First-principles data

With one-shot HSE06 on r2SCAN+rVV10 orbitals and geometries, we obtain for a free-standing (111) film of 5 cation layers cut from polar orthorhombic (Pca21) Hf0.5Zr0.5O2 (polar axis c, Hf and Zr in alternate planes, with 1 HCl taken up on each face per 45 Å² cell) (remark: not checked against measurements; sensitive to the arrangement of H; the k-mesh can miss a band edge) an electron affinity of the P+ face measured from the bulk EC of 2.40 eV and an electron affinity E_vac − EC (bulk EC, surface with negative bound polarization charge) of 4.00 eV.
Calculations on an unsupported (100) nanosheet comprising 6 cationic layers of m-HfO2 (P21/c) (biaxially strained by +3%, no adsorbates) with HSE06 on r2SCAN+rVV10 geometries (remark: not checked against measurements; the k-mesh can miss a band edge) yield an Eea relative to the bulk conduction-band edge (mean of both sides) of 3.17 eV.
Calculations on an unsupported (100) nanosheet comprising 12 cationic layers of m-ZrO2 (P21/c) (unpassivated) with one-shot HSE06 on r2SCAN+rVV10 orbitals and geometries (remark: not checked against measurements; the k-mesh can miss a band edge) yield an Eea relative to the bulk conduction-band edge (mean of both sides) of 3.19 eV.